How well do first-principles methods describe Ge(SeO3)2 (Pa-3)?

### Density
| source | value | notes |
|---|---|---|
| r2SCAN+D4 | 4.63 g/cm³ | calculated |
| r2SCAN+rVV10 | 4.67 g/cm³ | calculated |
| r2SCAN | 4.57 g/cm³ | calculated |
| experiment | 4.64 g/cm³ | β, cubic, single crystal, X-ray density from lattice parameters |